* CaSi2B2O8 in P-1: r2SCAN formation energy -2.8 eV/atom
* MoTe5O18 in P-3: r²SCAN+rVV10 volume 11 Å³/atom
* rhodium vanadate in Cmcm: r²SCAN+U formation energy -1.8 eV/atom
* NiAs-type VP in P63/mmc, (10-12) surface: r2SCAN work function 4.5 eV
* ZnBeO2 in I-42d: G0W0@r²SCAN (with r²SCAN's spin-orbit coupling added) calculated least direct gap by G0W0 with spin-orbit coupling 5.45 eV, calculated excess of the least direct gap over the band gap by G0W0 with spin-orbit coupling 0.00 eV
* Hf2TaO5N in P21/c: HSE06 (remark: without LO-TO splitting) highest zone-center phonon 819 cm-1
* V3OsBe8 in P3m1, (11-20) surface: r2SCAN surface energy 3.3 J/m2
* MgZn2Te2Se in P3m1: HSE06 calculated band gap 2.3 eV